First-principles data

When a sheet of SnAt2 [P63mc] (2 layers) is calculated with TASK, the calculated direct band gap is 2.479 eV. We ran HSE06+D3 on a sheet of SrBi2O4 [R-3m] (1 layer) and found that its calculated direct band gap is 4.434 eV and its directional harmonic mean hole mass ⟨1/m_h*⟩⁻¹ is 0.744 m_0. When the orthorhombic SnLa₂O₅ (100) surface [#55] (9.8 Å thick film) is calculated with DFT-HSE06, the calculated direct band gap is 3.734 eV. When the monoclinic RbGeF₂Cl (010) surface [#11] (18.0 Å thick film) is calculated with DFT-PBEsol, the calculated direct band gap is 3.095 eV. We ran DFT-HSE06 on the (001) surface of Ra2PdO3 [Immm] (20.2 Å film) and found that its calculated direct band gap is 2.007 eV. When the tetragonal Zn₂CdPbSe₄ (100) surface [#82] (12.2 Å thick film) is calculated with DFT-HSE06 (remark: doubtful: the cells may differ in a second way, such as a distortion that only some of them made, so their differences needn't come from the stated change), the calculated direct band gap is 1.638 eV. When the (110) surface of KVCl6 [F-43m] (13.6 Å film) is calculated with DFT-r2SCAN, the calculated direct band gap is 1.009 eV. We ran BEEF-vdW on the orthorhombic In₃N₂P (100) surface [#44] (5.6 Å thick film) and found that its calculated direct band gap is 0.765 eV. When the monoclinic Ag₂TeO₃ (001) surface [#14] (3.6 Å thick film) is calculated with DFT-HSE06, the calculated direct band gap is 3.602 eV. We ran DFT-HSE06 on the tetragonal Bi₄ZnMgSr₂ (100) surface [#119] (4.5 Å thick film) and found that its calculated direct band gap is 0.868 eV. We ran DFT-HSE06 on the (100) surface of AcHO2 [P21] (8.5 Å film) and found that its calculated direct band gap is 4.523 eV. When tetragonal AuAgRb₂H₆ [#139] is calculated with MS-PBEl, the calculated direct band gap is 2.595 eV. We ran mTASK on orthorhombic Al₂GaB₂N₅ [#44] and found that its calculated direct band gap is 4.148 eV. When the (100) surface of GaAlSb2 [Pmn21] (8.7 Å film) is calculated with DFT-r2SCAN, the calculated direct band gap is 1.605 eV. When the tetragonal Al₃Fe (001) surface [#136] (15.7 Å thick film) is calculated with HLE17 (remark: doubtful: the gap is so narrow that the bands may be crossed or inverted), the calculated direct band gap is 0.158 eV. We ran DFT-HSE06 on the orthorhombic SnAg₂STe₂ (100) surface [#36] (13.2 Å thick film) and found that its calculated direct band gap is 1.058 eV.